crystal; space group; theory; net magnetic moment [μB per atom]
Li3LaTi2Nb2O12; R3; HSE06; 0.00
CsTaBr6; R-3; r²SCAN+rVV10; 0.00